* TiPtNi2Si4 [Pm], -3% uniaxial strain parallel to [001]: PBEsol atomic volume 13.5 A^3/atom
* TaNbAsN [Cm]: PBEsol atomic volume 13.8 A^3/atom